DFT results

compound & symmetry & method & average DOS within approximately ±0.4 eV of the Fermi level [states/eV per atom] \\
\hline
Sc2Co3Sn2 & Cm, no. 8 & LDA & 0.871 \\
W3MoSi8 & Cmmm, no. 65 & optB88-vdW & 0.129 \\